DFT results

When a bilayer of HfSSe (Se-Hf-S from the bottom) on ZrS2 in AbC BcA stacking (sites lettered from the bottom, anions in capitals, strained to a common lattice) is calculated with r2SCAN+rVV10 (remark: not checked against measurements), the valence band maximum relative to the vacuum above (at Γ) is -6.097 eV, the share of the valence band maximum on layer 1 from the bottom is 0.00 %, the share of the valence band maximum on layer 2 from the bottom is 100 %, the conduction band minimum relative to the vacuum above (at M) is -5.226 eV, the share of the conduction band minimum on layer 1 from the bottom is 89 % and the share of the conduction band minimum on layer 2 from the bottom is 11 %. When an ordered monolayer of the carboxylic acid C11H5F17O2 (R-COOH → RCOO* + H*, R = 1H,1H,2H,2H-perfluorodecyl, H* on a surface anion) on clean α-Al2O3(1-102) surface (molecules packed at 3.08 per nm², 3 to a cell) is calculated with r2SCAN+rVV10 on rev-vdW-DF2 geometries (remark: not checked against measurements), the reaction energy per molecule (from the uncoated surface and the gas, negative if favourable) is -4.06 eV. We ran ωB97X-D3(BJ) on the product-complex minimum on the gas-phase potential energy surface for the protolysis InCl2F + HCl → InCl3 + HF (in the singlet electronic state) and found that its entropy at 298 K and 1 bar relative to the separated reactants is -125.9 J/(mol K) and its total Hirshfeld charge on the first reactant's atoms is 0.02 e. We ran r2SCAN+rVV10 on a single Nb atom adsorbed at an A-type, square-microfaceted step of Cu(111) (remark: the adatom is metastable, as it's lower once it enters or rearranges the surface) and found that its distance to the nearest Cu atom (at the step's foot) is 2.55 Å, its Bader charge (at the step's foot) is 0.79 e and its magnitude of its Hirshfeld spin moment (at the step's foot) is 2.13 μB. When an O atom (bonded to 4 In; 2.84 Å from the defect) at an O vacancy (charge +2; the missing O was bonded to 3 In and 1 Ga; nearest metals Ga at 2.0 Å, In at 2.3 Å, In at 2.7 Å, In at 2.8 Å and In at 3.1 Å) in amorphous indium-gallium oxide (3:1 In:Ga) is calculated with LAK on r2SCAN geometries (remark: such values missed their lab check; a learned potential made the glass), the quadrupole coupling C_Q of ¹⁷O is 2.75 MHz. When Cl impurity in the Σ5 (001) twist GB of fcc Rh (solute on the Rh site 0.7 Å away from the interface plane, boundary area of 0.72 nm² per solute atom) is calculated with r2SCAN (remark: this method missed its lab check), the segregation energy from a substitutional site in bulk Rh (negative if bound) is -1.54 eV. We ran TASK on r2SCAN geometries on InSb (F-43m) with Ca on 3.12% of the In sites (4.5×10²⁰ cm⁻³) (periodic array of neutral dopants, at the undoped r2SCAN+rVV10 lattice, no spin-orbit coupling) (remark: the same calculation in HSE06 missed its lab check) and found that its rise of the absorption edge (undoped host with as many holes in rigid bands) is 0.407 eV, its optical effective mass (undoped host with as many holes in rigid bands) is 0.362 m_e and its unscreened plasma energy (undoped host with as many holes in rigid bands) is 1.31 eV. We ran r2SCAN on diffusion of the pair of substitutional Sn and a vacancy on Al sites along the Σ5 (310)[001] symmetric tilt grain boundary in θ-CuAl2 (remark: not checked against measurements) and found that its migration barrier (along [001]) is 1.29 eV, its migration barrier (along [1-30]) is 1.93 eV, its migration barrier in the easiest direction minus the bulk's is 0.49 eV and its migration barrier in the easiest direction minus the bulk's, plus the segregation energy is -0.59 eV. We ran RPBE on a single Pt atom adsorbed at an A-type, square-microfaceted step of Ir(111) (remark: the same calculation in r2SCAN+rVV10 missed its lab check on metal adatoms) and found that its adsorption energy at the step's foot, from the free atom (negative if bound) is -5.252 eV. When the Mg–B complex (Mg_{Ga}–B_{Ga}) in cubic gallium(III) arsenide (charge -1, Cs symmetry, atom: the defect's Mg, with 4 As as neighbours) is calculated with r2SCAN, the on-site force constant (stiffest axis, with all other atoms held) is 7.69 eV/Å², the on-site force constant (middle axis, with all other atoms held) is 7.62 eV/Å² and the on-site force constant (softest axis, with all other atoms held) is 7.04 eV/Å². We ran transition-state theory on PBEsol with r2SCAN+rVV10's prefactor on one adsorbed Ta atom on the bare (100) surface of MgO (remark: the same calculation in r2SCAN+rVV10 missed its lab check on barriers; functionals disagree on its spin) and found that its rate per path of hopping in the easiest direction (25 °C) is 0.94 s⁻¹, its rate per path of hopping in the easiest direction (100 °C) is 260 s⁻¹, its rate per path of hopping in the easiest direction (250 °C) is 160000 s⁻¹ and its rate per path of hopping in the easiest direction (400 °C) is 5.4e+06 s⁻¹. We ran transition-state theory on PBEsol on a single Sn atom adsorbed at a close-packed step of V(110) (remark: the same calculation in r2SCAN+rVV10 missed its lab check on barriers; the prefactor is assumed, and may be tenfold off) and found that its rate per path of descending the step by exchange (25 °C) is 8.3e+07 s⁻¹, its rate per path of descending the step by exchange (100 °C) is 5.4e+08 s⁻¹, its rate per path of descending the step by exchange (250 °C) is 4.7e+09 s⁻¹ and its rate per path of descending the step by exchange (400 °C) is 1.5e+10 s⁻¹.